Calculated properties

## LaCu3Ge in Cmcm
r²SCAN results
5d orbital population per La atom (occupied states): 2.3
centre of gravity of the occupied La 5d states with respect to the Fermi energy: -2.33 eV
4f orbital population per La atom (occupied states): 0.2
centre of gravity of the occupied La 4f states with respect to the Fermi energy: -1.85 eV
3d orbital population per Cu atom (occupied states): 9.7
centre of gravity of the occupied Cu 3d states with respect to the Fermi energy: -2.86 eV

## La2MgNi4Sb3 in P-4m2
r²SCAN results
5d orbital population per La atom (occupied states): 2.4
centre of gravity of the occupied La 5d states with respect to the Fermi energy: -2.46 eV
4f orbital population per La atom (occupied states): 0.2
centre of gravity of the occupied La 4f states with respect to the Fermi energy: -1.74 eV
3d orbital population per Ni atom (occupied states): 9.0
centre of gravity of the occupied Ni 3d states with respect to the Fermi energy: -1.72 eV